DFT results

According to r²SCAN+rVV10, the removal of one surface atom as Rh(g) on initially bare Rh(100), after adsorbing 3.5 N per nm² (1.15 nm² cell) (remark: not checked against measurements; an upper bound; its electronic state is in doubt) has a removal energy at the easiest site found, with any ligands taken from the surface of 6.31 eV.